When PdInF6 [P-1] (+2.4% uniaxial strain along [100]) is calculated with SevenNet-0 (machine-learned potential), the strain energy is 0.397 meV atom⁻¹ and the applied uniaxial stress (σ > 0 for tension) is 0.380 GPa.
When Nb6Ta [I4/mmm, tetragonal] ((001) in-plane biaxial strain of +2.4%, no out-of-plane cell relaxation) is calculated with MACE-MPA-0 (machine-learned potential), the strain energy is 21.67 meV atom⁻¹ and the mean in-plane normal stress in the tension-positive convention is 7.356 GPa.